Calculated properties

crystal; case; method; result
monoclinic P21/c Hf₀.₅Zr₀.₅O₂ with 6.25% cation-site Ca doping and 3.12% of O sites vacant for charge compensation; εxx = εyy = -2% referred to the polar phase's (001) plane, this phase's own lowest-energy orientation, one SQS realization, Hf₁₅Zr₁₅Ca₂O₆₂; r2SCAN+rVV10; "mean atomic charge of Ca from Bader analysis 1.57 e; mean atomic charge of Hf from Bader analysis 2.71 e; mean atomic charge of Zr from Bader analysis 2.67 e; mean atomic charge of O from Bader analysis -1.35 e"
polar Pca2₁ phase of HfO₂ with 3.12 cat.% Ca and compensating vacancies on 1.56% of O sites; (111) film, in-plane biaxial strain +3%, a single quasi-random Hf₃₁CaO₆₃ configuration; r2SCAN+rVV10; "mean atomic charge of Ca from Bader analysis 1.58 e; mean atomic charge of Hf from Bader analysis 2.73 e; mean atomic charge of O from Bader analysis -1.37 e"
antipolar o-ZrO₂ (Pbca) with 3.12% Ca cation substitution compensated by 1.56% vacancies on the O sublattice; εxx = εyy = -3% referred to the polar phase's (111) plane, this phase's own lowest-energy orientation, one SQS realization, Zr₃₁CaO₆₃; r2SCAN+rVV10; "mean atomic charge of Ca from Bader analysis 1.57 e; mean atomic charge of Zr from Bader analysis 2.68 e; mean atomic charge of O from Bader analysis -1.34 e"